DFT results

Crystal & Symmetry & System & Functional & Remark & Reorganisation energy λ for q = +2, starting at the q = +1 equilibrium geometry [eV] & Huang–Rhys factor in charge state +2, starting from the geometry of charge state +1 & Effective phonon energy ħΩ in charge state +2, along the +2/+1 configuration coordinate [meV] & Reorganisation energy λ for q = +1, starting at the q = +2 equilibrium geometry [eV] & Huang–Rhys factor in charge state +1, starting from the geometry of charge state +2 & Effective phonon energy ħΩ in charge state +1, along the +2/+1 configuration coordinate [meV] \\
\hline
diamond cubic Si & Fd$\bar{3}$m & interstitial Cd atom (Cd$_{\mathrm{i}}$), spin magnetic moments of 0 and 1 μB in charge states +2 and +1, respectively & r²SCAN & one charge is never the lowest (negative U); such values missed their lab check & 0.01 & 0.30 & 32 & 0.01 & 0.29 & 32 \\